Computed values

formula	symmetry	case	method	calculated largest eigenvalue gap in the neighborhood of the Fermi level [eV]	calculated occupied-unoccupied gap [eV]
TiSi2C3	No. 8	neutral interstitial C (C_i), 48-atom supercell	HSE06	1.693	1.693
MoW2Se2Te4	No. 187	-	HISS	0.232	0.232